Relaxed structures from a DFT study of the etch step (*Ge)2(*GeI)GeI + H(g) → Ge-H-Ge, with the radical bridging the two atoms whose bond has parted (H• breaking the Ge-Ge dimer bond) on Ge(100)-(2×1), with one I on each dimer atom

They can include metastable forms and reference structures, such as a clean host or a free molecule. Learned potentials proposed many of the starting structures, and made any amorphous part.

A slab (Ge56H17I8, net moment 1 μB), relaxed in r2SCAN+rVV10 with the first 32 atoms held:
81
Lattice="11.3135 0 0 0 11.3135 0 0 0 25" pbc="T T F"
H 3.677 0.849 6.007
H 9.331 0.846 6
H 4.808 1.98 6.007
H 10.467 1.982 6
H 0.846 3.674 6
H 6.505 3.677 6.007
H 1.982 4.811 6
H 7.637 4.808 6.007
H 3.674 6.503 6
H 9.334 6.505 6.007
H 4.811 7.639 6
H 10.465 7.637 6.007
H 0.849 9.334 6.007
H 6.503 9.331 6
H 1.98 10.465 6.007
H 7.639 10.467 6
Ge 2.828 0 6.937
Ge 8.485 0 6.937
Ge 0 2.828 6.937
Ge 5.657 2.828 6.937
Ge 2.828 5.657 6.937
Ge 8.485 5.657 6.937
Ge 0 8.485 6.937
Ge 5.657 8.485 6.937
Ge 1.414 1.414 8.352
Ge 7.071 1.414 8.352
Ge 4.243 4.243 8.352
Ge 9.899 4.243 8.352
Ge 1.414 7.071 8.352
Ge 7.071 7.071 8.352
Ge 4.243 9.899 8.352
Ge 9.899 9.899 8.352
Ge 0.012 5.646 9.742
Ge 5.668 11.302 9.742
Ge 11.295 0.019 9.754
Ge 8.507 2.806 9.756
Ge 2.818 2.851 9.77
Ge 5.635 5.679 9.764
Ge 2.848 8.466 9.764
Ge 8.462 8.495 9.77
Ge 4.269 1.419 11.11
Ge 7.075 4.239 11.092
Ge 9.895 7.045 11.11
Ge 1.41 9.903 11.096
Ge 9.902 1.411 11.24
Ge 1.42 4.288 11.221
Ge 7.025 9.893 11.221
Ge 4.241 7.073 11.258
Ge 5.697 2.831 12.498
Ge 8.483 5.616 12.498
Ge 0.007 8.465 12.462
Ge 2.848 11.306 12.462
Ge 0.027 2.858 12.646
Ge 8.455 11.287 12.646
Ge 2.817 5.681 12.724
Ge 5.632 8.496 12.725
Ge 1.504 1.403 13.934
Ge 9.91 9.809 13.935
Ge 7.029 1.427 14.028
Ge 4.299 4.17 13.991
Ge 9.887 4.285 14.028
Ge 7.143 7.014 13.992
Ge 1.362 7.194 14.076
Ge 4.12 9.951 14.076
Ge 0.387 10.926 15.097
Ge 5.134 0.502 15.258
Ge 3.368 2.3 15.283
Ge 8.085 3.228 15.292
Ge 5.787 5.526 15.335
Ge 10.811 6.179 15.258
Ge 9.013 7.945 15.283
Ge 2.142 9.172 15.378
H 6.539 4.775 16.429
I 4.343 6.97 16.835
I 10.627 0.687 17.113
I 0.2 5.505 17.573
I 5.808 11.113 17.573
I 3.064 2.802 17.733
I 8.511 8.25 17.733
I 8.107 3.208 17.853
I 2.049 9.265 17.945

A slab (Ge56H17I8), relaxed in r2SCAN+rVV10 with the first 32 atoms held:
81
Lattice="11.3135 0 0 0 11.3135 0 0 0 25" pbc="T T F"
H 3.677 0.849 6.007
H 9.331 0.846 6
H 4.808 1.98 6.007
H 10.467 1.982 6
H 0.846 3.674 6
H 6.505 3.677 6.007
H 1.982 4.811 6
H 7.637 4.808 6.007
H 3.674 6.503 6
H 9.334 6.505 6.007
H 4.811 7.639 6
H 10.465 7.637 6.007
H 0.849 9.334 6.007
H 6.503 9.331 6
H 1.98 10.465 6.007
H 7.639 10.467 6
Ge 2.828 0 6.937
Ge 8.485 0 6.937
Ge 0 2.828 6.937
Ge 5.657 2.828 6.937
Ge 2.828 5.657 6.937
Ge 8.485 5.657 6.937
Ge 0 8.485 6.937
Ge 5.657 8.485 6.937
Ge 1.414 1.414 8.352
Ge 7.071 1.414 8.352
Ge 4.243 4.243 8.352
Ge 9.899 4.243 8.352
Ge 1.414 7.071 8.352
Ge 7.071 7.071 8.352
Ge 4.243 9.899 8.352
Ge 9.899 9.899 8.352
Ge 8.521 2.792 9.749
Ge 11.298 0.015 9.776
Ge 2.811 2.837 9.753
Ge 0.009 5.643 9.758
Ge 5.623 5.69 9.756
Ge 2.833 8.481 9.76
Ge 8.476 8.503 9.753
Ge 5.67 11.305 9.758
Ge 7.078 4.235 11.05
Ge 4.222 1.402 11.126
Ge 9.912 7.091 11.127
Ge 1.414 9.9 11.144
Ge 1.39 4.215 11.213
Ge 4.222 7.092 11.239
Ge 7.099 9.924 11.213
Ge 9.902 1.412 11.268
Ge 5.677 2.842 12.439
Ge 8.471 5.636 12.439
Ge 2.771 5.646 12.631
Ge 0.004 8.498 12.557
Ge 5.667 8.543 12.631
Ge 2.816 11.31 12.557
Ge 0.021 2.8 12.725
Ge 8.513 11.293 12.725
Ge 4.253 4.167 13.894
Ge 7.146 7.061 13.894
Ge 6.951 1.437 13.981
Ge 9.878 4.363 13.981
Ge 1.367 7.087 14.063
Ge 4.227 9.947 14.063
Ge 1.434 1.306 14.15
Ge 10.008 9.88 14.151
Ge 5.562 5.751 15.166
Ge 8.954 7.978 15.25
Ge 5.103 0.561 15.333
Ge 3.335 2.36 15.25
Ge 8.324 2.991 15.252
Ge 10.753 6.211 15.333
Ge 2.429 8.886 15.33
Ge 0.645 10.67 15.529
H 4.702 6.611 16.099
I 9.63 1.686 16.949
I 6.87 4.444 17.031
I 2.814 3.272 17.547
I 8.043 8.501 17.547
I 3.23 8.085 17.628
I 5.633 0.305 17.793
I 11.01 5.683 17.793
I 0.564 10.752 18.127

A slab (Ge56H17I8), relaxed in r2SCAN+rVV10 with the first 32 atoms held:
81
Lattice="11.3135 0 0 0 11.3135 0 0 0 25" pbc="T T F"
H 3.677 0.849 6.007
H 9.331 0.846 6
H 4.808 1.98 6.007
H 10.467 1.982 6
H 0.846 3.674 6
H 6.505 3.677 6.007
H 1.982 4.811 6
H 7.637 4.808 6.007
H 3.674 6.503 6
H 9.334 6.505 6.007
H 4.811 7.639 6
H 10.465 7.637 6.007
H 0.849 9.334 6.007
H 6.503 9.331 6
H 1.98 10.465 6.007
H 7.639 10.467 6
Ge 2.828 0 6.937
Ge 8.485 0 6.937
Ge 0 2.828 6.937
Ge 5.657 2.828 6.937
Ge 2.828 5.657 6.937
Ge 8.485 5.657 6.937
Ge 0 8.485 6.937
Ge 5.657 8.485 6.937
Ge 1.414 1.414 8.352
Ge 7.071 1.414 8.352
Ge 4.243 4.243 8.352
Ge 9.899 4.243 8.352
Ge 1.414 7.071 8.352
Ge 7.071 7.071 8.352
Ge 4.243 9.899 8.352
Ge 9.899 9.899 8.352
Ge 11.291 0.023 9.749
Ge 0.004 5.643 9.746
Ge 5.67 11.31 9.746
Ge 8.505 2.809 9.769
Ge 2.819 2.85 9.767
Ge 5.636 5.678 9.757
Ge 2.85 8.464 9.763
Ge 8.463 8.495 9.767
Ge 4.274 1.429 11.126
Ge 7.064 4.249 11.109
Ge 9.884 7.04 11.126
Ge 1.408 9.906 11.085
Ge 9.906 1.407 11.248
Ge 1.402 4.263 11.214
Ge 7.05 9.912 11.214
Ge 4.249 7.065 11.252
Ge 5.693 2.853 12.539
Ge 8.461 5.621 12.539
Ge 0.006 8.474 12.456
Ge 2.84 11.308 12.456
Ge 0.02 2.845 12.666
Ge 2.79 5.671 12.682
Ge 5.642 8.524 12.682
Ge 8.468 11.294 12.666
Ge 1.503 1.38 13.963
Ge 4.213 4.167 14.015
Ge 7.146 7.101 14.015
Ge 1.369 7.177 14.034
Ge 9.934 9.811 13.963
Ge 4.137 9.945 14.034
Ge 7.051 1.44 14.054
Ge 9.874 4.262 14.054
Ge 5.161 0.475 15.225
Ge 10.839 6.153 15.225
Ge 0.434 10.879 15.152
Ge 3.371 2.251 15.323
Ge 5.796 5.518 15.26
Ge 9.062 7.943 15.323
H 6.988 4.326 15.444
Ge 2.209 9.105 15.355
Ge 8.193 3.121 15.492
I 10.698 0.616 17.206
I 0.341 5.35 17.466
I 5 6.314 17.489
I 5.963 10.974 17.466
I 3.06 2.555 17.809
I 8.759 8.254 17.809
I 2.32 8.994 17.888
I 8.099 3.215 18.054
